Simulation summary

RPBE ΔSCF on r²SCAN+rVV10 geometries predicts that an N atom (bonded to 2 H and C, and to Ru of the surface) of intact adsorbed MeNH2 on Ru(0001)-p(2×2)-O (θ = 1/4, hcp sites) (coverage = 0.99/nm2) (remark: its lab check passed, but had no case like this) has a N 1s BE (vs. E_F, one-point calibration to experiment) of 399.80 eV.